DFT results

| Compound | Space group | System | Method | Remark | Result |
|---|---|---|---|---|---|
| intermetallic Ba₄AlSn₃ | Pmm2, #25 | +2.4% (001) biaxial strain | DFT-PBE | - | calculated band gap 0.00 eV |
| GaAlPSb | R3m | -1% biaxial strain in the (0001) plane | DFT-PBE | - | cell parameter a 4.092 Å; lattice parameter c 20.48 Å; mass density 4.185 g/cm^3; nearest-neighbor distance averaged over all atoms 2.457 Å; shortest Sb–neighbor distance in the first coordination shell 2.586 Å; longest Sb bond length in the first coordination shell 2.691 Å |
| In₄P₃As | Pm, #6 | - | DFT (r2SCAN) | - | formation energy from the elements -0.37 eV per atom |
| intermetallic MoFe | Cmme, #67 | - | DFT (r2SCAN) | - | magnetic moment 1.26 μB/atom |
| tungsten molybdenum carbide (WMoC) | I-4m2, #119 | - | DFT-PBEsol | - | formation energy from the elements -0.09 eV per atom |
| CdMnSeTe | R3m | - | SCAN | not the ground state | magnetic moment 1.25 μB/atom |
| TiVC | P3m1 | - | DFT (r2SCAN) | - | atomic volume 11.8 Å3/atom |
| CrNbO4 | I-4m2 | +1% biaxial strain in the (110) plane | HSEsol | - | largest local magnetic moment (spin contribution) 2.890 μ_B |
| GeSb2Se4 | - | sheet | DFT-PBEsol | - | nearest-neighbor distance averaged over all atoms 2.754 Å; thickness excluding van der Waals radii 10.30 Å; cell parameter a 3.947 Å; average distance from the Se site to its first coordination shell 2.861 Å |
| Cd₃S₂Se | P3m1, #156 | under uniaxial strain of -1% in the [0001] direction | DFT-PBEsol | - | atomic volume 25.8 Å3/atom |
| MnFePd3Ni3 | Amm2 | +1.5% biaxial strain in the (001) plane | DFT-PBEsol | - | longest Ni bond length in the first coordination shell 2.678 Å; ε_⊥ (normal to the (001) plane) -1.741 % |
| magnesium tin oxide (MgSn₃O₄) | P4mm, #99 | 4 GPa | PBE+D3(BJ) | - | volume change -10.13 % |
| intermetallic MgHf₂Nb | Pmm2, #25 | - | r2SCAN+rVV10 | - | calculated band gap 0.00 eV |
| LiPSe₂ | Cc, #9 | - | PET-OMAD-S+D3(BJ) (machine-learned potential) | - | θ_D from elastic constants 297.4 K |
| CaCdAsI | Pmm2, #25 | 1 GPa | DFT (r2SCAN) | - | cell parameter a 4.592 Å; cell length b 4.829 Å; lattice parameter c 6.681 Å; mass density 3.971 g/cm^3; nearest-neighbor distance averaged over all atoms 2.740 Å; average distance from the I site to its 4 nearest neighbors 3.144 Å |
| B3 AlP | - | under uniaxial strain of +1.5% in the [001] direction | DFT-PBE | - | atomic volume 21.0 Å3/atom |